## bare Pt(111), ordered monolayer of the carboxylic acid C12H22O2 (R-COOH → RCOO* + ½ H2, R = undec-10-enyl), 5 molecules per nm², 1 per cell
optB88-vdW on rev-vdW-DF2 geometries results
remark: not checked against measurements; noisy by about 0.05 eV
work function of the uncoated surface: 5.99 eV

## bare Ir(111), ordered monolayer of the thiol C6H6S (R-SH → RS* + ½ H2, R = phenyl), 5.24 molecules per nm², 2 per cell
optB88-vdW on rev-vdW-DF2 geometries results
remark: not checked against measurements; noisy by about 0.05 eV
work function of the uncoated surface: 5.78 eV

## clean Ni(111), ordered monolayer of the alcohol C10H5F17O (R-OH → RO* + ½ H2, R = 1H,1H,2H,2H-perfluorodecyl), 2.4 molecules per nm², 1 per cell
optB88-vdW on rev-vdW-DF2 geometries results
remark: not checked against measurements; noisy by about 0.05 eV
work function of the uncoated surface: 5.39 eV

## clean Ta(110), ordered monolayer of the carboxylic acid C12H24O2 (R-COOH → RCOO* + ½ H2, R = undecyl), 3.72 molecules per nm², 2 per cell
BEEF-vdW on rev-vdW-DF2 geometries results
remark: not checked against measurements
work function of the uncoated surface: 5.01 eV

## bare θ-TaN(0001), ending in Ta, ordered monolayer of the thiol C10H5F17S (R-SH → RS* + ½ H2, R = 1H,1H,2H,2H-perfluorodecyl), 3.36 molecules per nm², 1 per cell
rev-vdW-DF2 results
remark: not checked against measurements
work function of the uncoated surface: 5.26 eV

## clean Al(111), ordered monolayer of the carboxylic acid C19H38O2 (R-COOH → RCOO* + ½ H2, R = octadecyl), 3.63 molecules per nm², 1 per cell
r²SCAN+rVV10 on rev-vdW-DF2 geometries results
remark: not checked against measurements
work function of the uncoated surface: 4.17 eV

## bare Cu(100), ordered monolayer of the phosphonic acid C6H2F5O3P (R-PO(OH)2 → RPO3H* + ½ H2, R = pentafluorophenyl), 3.94 molecules per nm², 2 per cell
optB88-vdW on rev-vdW-DF2 geometries results
remark: not checked against measurements; noisy by about 0.05 eV
work function of the uncoated surface: 4.86 eV